Simulation summary

stannite-type Cu₂FeGeSe₄, element: Fe by r2SCAN, calibrated → isomer shift of ⁵⁷Fe 0.54 mm/s
AlFe₁₄Ge [Cmmm, orthorhombic], element: Fe by r2SCAN, calibrated → isomer shift of ⁵⁷Fe 0.09 mm/s